Calculated properties

Compound; System; Theory; Remark; Length of the Cu–P bond in the adsorbed state [angstrom]; Maximum C–P bond distance in the adsorbate [angstrom]
Cu(P(CH3)3)(acac) adsorbed on Al-terminated θ-CuAl2(001) precovered with 5.5 CH3 per nm²; 1.83 nm² cell, acac: acetylacetonate; rev-vdW-DF2; "the surface itself rearranges; the layer rearranges into a higher form than its reference, and a lower one may exist; it may split as it lands"; 2.26; 1.84